Simulation summary

Formula, Symmetry, Case, Functional, Remark, net spin moment [Bohr magnetons per atom]
LaMnSbO6, P312, -, PBEsol, -, 0.3
tetragonal intermetallic ZrPt5Co2, "I4/mmm, No. 139", in the ferromagnetic phase, HSE12s, -, 0.7
tetragonal Fe6InSb (iron indium antimonide), "P4/mmm, No. 123", +3.6% (001) biaxial strain, r2SCAN, -, 2.0
tetragonal PrSCl, "P4/nmm, No. 129", +2.4% [110]/[001] shear strain, B3LYP, -, 0.7
trigonal intermetallic FeAg2Cu3Sn6, "P3m1, No. 156", -, PBEsol, -, 0.1
tetragonal Mo2V2FeCoGa2, "P-4m2, No. 115", in the Mo2Mn2FeCoGa2 lattice, r2SCAN, doubtful, 0.4
CaV2In4, I4/mmm, -, r²SCAN+rVV10, not the ground state, 0.6
MgMn4Se2Te3, I-4m2, spins ferromagnetic, PBEsol, -, 2.0
tetragonal CaNiO2 (calcium nickel oxide), "P4/mmm, No. 123", P = 12 GPa, PBEsol+SOC, -, 0.1
monoclinic intermetallic CrPt5, "Pm, No. 6", "ε_[010] = -1.2%, uniaxial", HSE06, -, 0.0
tetragonal GdSc2ZnN (gadolinium scandium zinc nitride), "P4/mmm, No. 123", -, LDA+U+SOC, -, 1.5
tetragonal intermetallic TiCu2Al, "P4/mmm, No. 123", "P4/mmm chemical order, 33% hetero-pairs", PBEsol, -, 0.2
tetragonal intermetallic CrRhPd6, "P4/mmm, No. 123", "-3% (110) biaxial strain, out-of-plane dimension fixed", PBEsol, -, 0.0
MnCo5Ga4, P4/mmm, -, PBEsol, -, 0.5
tetragonal Cd4MnS4Se, "I-4, No. 82", antiferromagnetic order between adjacent (110) planes, r2SCAN, -, 0.0
MnFe6Ge6, P6/mmm, -, PBEsol, -, 0.9